We ran HSE06 hybrid DFT on N_O-N_O in monoclinic zirconia in P2₁/c (charge -1, spin 1/2, on the O site with 4 Zr at a mean 2.21 Å and the O site with 4 Zr at a mean 2.21 Å, about Ci symmetry, nucleus: Zr with 6 O at 2.05 to 2.30 Å and 1 N at 2.18 Å, 2.18 Å from the atom with the most spin, mean of 2 alike) (remark: this charge is never the stable one) and found that its quadrupole interaction constant eQV_zz/h for zirconium-91 is -22.3 MHz, its asymmetry parameter of the electric-field-gradient (EFG) tensor is 0.61, its Voronoi spin population of the atom is 0.008 electrons, its atomic s spin population ρ_s (PAW sphere) is 0.002 electrons, its N_p↑ − N_p↓ in the atom's PAW sphere is 0.001 electrons and its d-projected spin magnetization within the atom's PAW sphere is 0.003 electrons.

When Al on Hf's site next to Ta on Hf's site in HfZrO4 in Pc (polar orthorhombic phase, Hf and Zr in alternate (001) planes, charge -1, spin 1/2, about C1 symmetry, nucleus: Zr with 7 O at 2.02 to 2.31 Å, 3.43 Å from the atom with the most spin) is calculated with DD-PBE0 on HSE06 geometries (remark: not checked against measurements), the quadrupole interaction constant eQV_zz/h for zirconium-91 is -26.3 MHz.